ωB97M-V//ωB97X-D3(BJ) run on gaseous BiI3, name: bismuth triiodide finished: cation relaxation energy (E_rearranged − E_neutral geometry) = -0.53 eV, anion relaxation energy (E_relaxed − E_neutral geometry) = -1.19 eV
optB88-vdW//r2SCAN+rVV10 run on a-MoO3 with 4.1 OH/nm² (Mo native oxide model), reaction O-H* + HfCl4 → O-HfCl3* + HCl at a full inhibitor layer of (dimethylamino)trimethylsilane (bound by SiMe3(NMe2) + H* → SiC3H9* + C2H7N; 2.7 per nm²), 1.46 nm² cell (remark: not checked against measurements; a surface atom is drawn up, over an unknown barrier; from a constrained structure, not a true saddle; one patch of a glass that a learned potential made; the products lie above the transition state) finished: saddle-point energy relative to the isolated reactants = -0.48 eV, E_TS(inhibited) − E_TS(uninhibited), each at its best site = 0.18 eV
r2SCAN+rVV10 run on (101)-oriented alpha-cristobalite SiO2 with 4.9 Q3 Si-OH surface sites per nm², gain peak (mostly the O-H stretch of weakly hydrogen-bonded OH bonded to Si; the higher in wavenumber of 2 such) in the infrared difference spectrum (after less before, reacting groups only, field normal to the surface, 20 cm-1 line width) of the step O-H* + HfBr4 → O-HfBr3* + HBr, 1.6 nm² cell (remark: such values missed their lab check in r2SCAN+rVV10; the product may have lower forms) finished: harmonic wavenumber = 3756 cm^-1
HSE06 run on peroxide O-O bond arising from self-trapping of holes (net charge +2) in amorphous In-Ga-Zn-O with [In]:[Ga]:[Zn] = 4:2:3, on atoms within a few Å of an O site at the top of the valence band, originally bonded to Ga at 1.83 Å, Zn at 1.89 Å, Zn at 1.92 Å (remark: a learned potential made the glass; not checked against measurements, and a related check on crystals missed; one site in one model) finished: transition level (+2/0) below E_c = 1.39 eV, transition level (+2/0) above E_v = 0.75 eV
a collision-limit estimate on ωB97M-V//PBE0-D3(BJ) run on the gas-phase reaction In(acac) → In + acac, acac: acetylacetonato (remark: not checked against measurements; spin-orbit coupling is treated only roughly) finished: log10 of the upper-bound first-order rate constant (s⁻¹) in the high-pressure limit at 200 °C = -24.0, log10 of the upper-bound first-order rate constant (s⁻¹) in the high-pressure limit at 300 °C = -16.8, log10 of the upper-bound first-order rate constant (s⁻¹) in the high-pressure limit at 400 °C = -11.8
a collision-limit estimate on CCSD(T)//PBE0-D3(BJ) with Lindemann falloff run on gas-phase reaction CH3C(O)NCH2 → CH3CO + CH2N (remark: not checked against measurements) finished: log10 of the upper-bound first-order rate constant (s⁻¹) at 300 °C under 100 Pa of N2 = -9.0
r²SCAN run on yttrium-doped tetragonal Hf0.5Zr0.5O2 (space group P42/nmc) with Y on 6.25% of its cation sites and compensating vacancies on 1.56% of its O sites, clamped to the polar phase's (111) plane at +1% biaxial strain, in its own lowest orientation, one quasi-random Hf15Zr15Y2O63 cell (remark: the same calculation in r2SCAN+rVV10 missed its lab check; the tetragonal cell is distorted, and is tetragonal only on average) finished: relative energy with respect to the ferroelectric Pca2_1 film = 18.1 meV per formula unit
r²SCAN run on TaC (Fm-3m), (100)-oriented surface, 15.6 Å slab, relaxed in the 1×1 cell, cut between atomic planes 2.23 Å apart, with Ta and C outermost on both sides finished: workfunction = 3.58 eV; vs experiment: TaC (Fm-3m): work function 3.7 eV (vacuum work function)